DFT results

MoSSe (space group P3m1), freestanding sheet, 1 layer; PBE+D3(BJ) (remark: doubtful); VBM depth below vacuum: 5.24 eV
wurtzite beryllia(10-10) surface, 9.3 Å film; HSE06@PBE; VBM depth below vacuum: 8.41 eV
wurtzite cadmium telluride(11-20) surface (space group P6_3mc), 13.8 Å film; PBE0@PBE; VBM depth below vacuum: 6.15 eV [experiment: CdTe (F-43m): ionisation energy = 5.7 eV]
BiSbSe3 (space group Pnma), (100) surface, 17.4 Å film; DFT-PBE; VBM depth below vacuum: 5.32 eV
TlIn2P3(11-20) surface (space group P3m1), 8.4 Å film; HSEsol; VBM depth below vacuum: 5.56 eV
clausthalite (lead(II) selenide), (001) face, 15.5 Å film; SCAN; VBM depth below vacuum: 4.76 eV
CsBSe3(001) surface (space group P2_1/c), 11.8 Å film; DFT-PBE; VBM depth below vacuum: 4.61 eV
HgTe, (110) film, about 12 Å thick, with Se for the outermost Te; HSE06@PBE; VBM depth below vacuum: 5.43 eV
HgZnSe2(11-20) surface (space group P3m1), 6.2 Å film; DFT-PBEsol; VBM depth below vacuum: 5.72 eV
zinc-blende aluminum arsenide(110) surface, 8.0 Å film; DFT-PBEsol; VBM depth below vacuum: 5.40 eV [experiment: AlAs (F-43m): ionisation energy = 6 eV]
Si3H, freestanding sheet; DFT-PBEsol; VBM depth below vacuum: 4.77 eV
Al3NPAs(11-20) surface (space group P3m1), 7.3 Å film; DFT-PBE; VBM depth below vacuum: 5.15 eV
GeSi3C3Sn(11-20) surface (space group R3m), 6.7 Å film; DFT-PBEsol; VBM depth below vacuum: 4.60 eV
GeO2 (space group P43212), (100) surface, 10.0 Å film; vdW-DF-cx; VBM depth below vacuum: 8.37 eV
CsTlClBr(110) surface (space group P4mm), 6.9 Å film; HSE06@PBE; VBM depth below vacuum: 5.84 eV
diindium pentatelluride (In2Te5) (space group Cmc2_1), freestanding sheet, 1 layer; r2SCAN+D3(BJ); VBM depth below vacuum: 5.21 eV
AlB3N4, freestanding sheet; PBE+D3; VBM depth below vacuum: 5.58 eV
GaAlNAs(11-20) surface (space group R3m), 3.5 Å film; revPBE; VBM depth below vacuum: 5.22 eV
strontium hafnate (SrHfO3) (space group Pnma), (100) face, 5.8 Å film; DFT-PBEsol; VBM depth below vacuum: 4.97 eV
GeSb2SeTe3, neutral Te monovacancy (next to 3 Ge and 3 Sb) in a sheet, 28-atom cell; DFT-r2SCAN (remark: doubtful); VBM depth below vacuum: 5.99 eV
HfZrO4 (space group P21/m), (010) surface, 7.1 Å film; DFT-PBEsol; VBM depth below vacuum: 5.85 eV
tetragonal AgI (space group P4/nmm), sheet, 2 layers; PBE+D3; VBM depth below vacuum: 5.49 eV
CsCl-type rubidium chloride(110) surface, 8.2 Å film; DFT-PBEsol; VBM depth below vacuum: 5.46 eV
indium bismuthide (InBi), (100) thin film, about 7 Å thick, with P for the outermost Bi; DFT-PBEsol; VBM depth below vacuum: 4.46 eV